Q: What does HSE06+D3 give for an isolated sheet of V<sub>2</sub>Pd<sub>3</sub>S<sub>8</sub> (space group P-3m1, No. 164) (1 layer)?
A: The calculated band gap is 2.78 eV.